Within r²SCAN-D4//ωB97X-D3(BJ), the gas-phase dissociation Zn(tBu) → Zn + tBu (remark: not checked against measurements) is found to have a bond dissociation energy at 0 K of 0.27 eV. A Ga atom (in CH3Ga; bonded to C, and to 3 Ru of the surface) of reacted GaMe3 (split into CH3Ga (on Ru) and 2 × CH3 (on Ru)) on Ru(0001) surface with a 1/4 ML p(2×2) oxygen adlayer in hcp hollow sites (0.99 nm⁻² coverage) was studied in RPBE ΔSCF on r²SCAN+rVV10 geometries (remark: not checked against measurements; other products may be lower), where its core-level Ga 2p3/2 binding-energy shift (relative to Ga bonded to 3 C in gaseous GaMe3, after adding the adsorbate-free surface's work function) equals -1.75 eV.